Calculated properties

formula; symmetry; functional; result; measured
Bi3V; Pnma; r²SCAN+rVV10; "crystal density 9.58 g/cm3; energy relative to the most stable decomposition products 108 meV/atom; energy of cohesion 3.05 eV/atom; density of states at the Fermi level 0.47 per eV per atom"; -
TiEuPrO4; Pca21; r²SCAN+U; "crystal density 6.64 g/cm3; energy relative to the most stable decomposition products 70 meV/atom"; -
Ag3LiSe2; P-3m1; r²SCAN+D4; "crystal density 6.67 g/cm3; energy relative to the most stable decomposition products 66 meV/atom; density of states at the Fermi level 0.02 per eV per atom"; -
WY3N5; R-3m; r2SCAN meta-GGA; "crystal density 6.68 g/cm3; energy relative to the most stable decomposition products 96 meV/atom; energy of cohesion 6.37 eV/atom"; -
TaCuO3; R-3c; r²SCAN+rVV10; "crystal density 8.90 g/cm3; energy relative to the most stable decomposition products 76 meV/atom; energy of cohesion 6.48 eV/atom"; -
zinc blende beryllium oxide; -; r²SCAN+rVV10; "crystal density 3.05 g/cm3; energy relative to the most stable decomposition products 7 meV/atom; energy of cohesion 6.38 eV/atom"; BeO (P63mc): density = 3.03 g/cm³ (293 K), cohesive energy = 1183.1 kJ/mol (298 K, standard enthalpy of atomisation)
VSn2O6; P21; r²SCAN+U+rVV10; "crystal density 6.31 g/cm3; energy relative to the most stable decomposition products 19 meV/atom"; -
ordered Sr0.6Ca0.4O; P-3m1; r2SCAN meta-GGA; "crystal density 4.45 g/cm3; energy relative to the most stable decomposition products 27 meV/atom; energy of cohesion 5.42 eV/atom"; -
Pd3Co5; P4/nmm; r2SCAN meta-GGA; "crystal density 10.16 g/cm3; energy relative to the most stable decomposition products 6 meV/atom; energy of cohesion 4.50 eV/atom; density of states at the Fermi level 0.84 per eV per atom"; -
MgY2O4; P-3m1; r2SCAN meta-GGA; "crystal density 4.87 g/cm3; energy of cohesion 6.58 eV/atom"; -
GaBeCuSe3; Cm; r2SCAN meta-GGA; "crystal density 5.20 g/cm3; energy relative to the most stable decomposition products 27 meV/atom; energy of cohesion 3.69 eV/atom"; -
Ag3Co3Sb4; C2/m; r²SCAN+rVV10; "crystal density 9.25 g/cm3; energy of cohesion 3.54 eV/atom; density of states at the Fermi level 0.447 per eV per atom"; -